DFT results

With HSE, we obtain for rutile TiO2 (P42/mnm) (-0.75% uniaxial strain along [001]) (remark: doubtful: it includes the strain energy of another functional's geometry) an E_strained − E_unstrained of 1.167 meV/atom.

Calculations on aluminum antimonide (F-43m) (-1.6% strain applied along the [110] axis) with GGA-PBE yield an E_strained − E_unstrained of 2.025 meV/atom and a uniaxial normal stress (compression negative) of -1.268 GPa.

Calculations on Ba4Nb2O9 (P63/m) ((0001) in-plane biaxial strain of +2.4%, no out-of-plane cell relaxation) with PET-MAD-S 1.6 (machine-learned potential) yield an E_strained − E_unstrained of 12.84 meV/atom and a mean in-plane stress σ∥ (positive = tensile) of 4.649 GPa.

Calculations on VSbO5 (Amm2) (+4.5% shear strain between [001] and [010]) with GGA-PBE yield an E_strained − E_unstrained of -0.139 meV/atom and a shear stress τ of 0.252 GPa.

Calculations on Sn3Si5 (R3m) (+1% biaxial strain in the (0001) plane) with GGA-PBE yield an E_strained − E_unstrained of 2.223 meV/atom and a mean in-plane stress σ∥ (positive = tensile) of 1.349 GPa.

Calculations on Mo2S3Se (P3m1) (-0.5% strain applied along the [11-20] axis) with PBE+D3(BJ) yield an E_strained − E_unstrained of 0.335 meV/atom and a uniaxial normal stress (compression negative) of -1.056 GPa.

With GGA-PBEsol, we obtain for BaTiO3 (Amm2) (+1.2% biaxial strain in the (001) plane) an E_strained − E_unstrained of 3.614 meV/atom and a mean in-plane stress σ∥ (positive = tensile) of 3.940 GPa.

With PET-OMAD-S (machine-learned potential), we obtain for TiHfCN (P4/mmm) ((001) in-plane biaxial strain of +1.5%, no out-of-plane cell relaxation) an E_strained − E_unstrained of 9.663 meV/atom and a mean in-plane stress σ∥ (positive = tensile) of 9.112 GPa.

With GFN1-xTB (tight binding), we obtain for rock-salt lead telluride (-2% strain applied along the [001] axis) an E_strained − E_unstrained of 12.94 meV/atom and a uniaxial normal stress (compression negative) of -7.146 GPa.

Calculations on WMoSe4 (P-6m2) (biaxial ε∥ = +1.2%, (0001) plane) with GFN1-xTB (tight binding) yield an E_strained − E_unstrained of 3.084 meV/atom and a mean in-plane stress σ∥ (positive = tensile) of 2.052 GPa.

With PET-OMAD-S (machine-learned potential), we obtain for half-Heusler ZrCoBi (under uniaxial strain of +1.5% in the [110] direction, other dimensions fixed) an E_strained − E_unstrained of 2.811 meV/atom and a uniaxial normal stress (compression negative) of 3.040 GPa.

With GGA-PBEsol, we obtain for MgCdZn2O4 (Cm) (+3% strain applied along the [010] axis) an E_strained − E_unstrained of 3.248 meV/atom and a uniaxial normal stress (compression negative) of 2.744 GPa.

With GFN1-xTB (tight binding), we obtain for PbSiGe6 (Amm2) (-0.8% strain applied along the [010] axis) an E_strained − E_unstrained of 0.426 meV/atom and a uniaxial normal stress (compression negative) of -0.606 GPa.

With GGA-PBE, we obtain for InGaScAlO6 (Cm) (biaxial ε∥ = -1.5%, (001) plane) an E_strained − E_unstrained of 5.363 meV/atom and a mean in-plane stress σ∥ (positive = tensile) of -4.455 GPa.

With GGA-PBEsol, we obtain for RhCo4Ni (P3m1) (under uniaxial strain of +2.25% in the [1-100] direction, other dimensions fixed) (remark: doubtful) an E_strained − E_unstrained of 6.663 meV/atom.

Calculations on Al2PAs (R3m) (-1.5% strain applied along the [11-20] axis) with PBE+D4 yield an E_strained − E_unstrained of 1.840 meV/atom and a uniaxial normal stress (compression negative) of -1.846 GPa.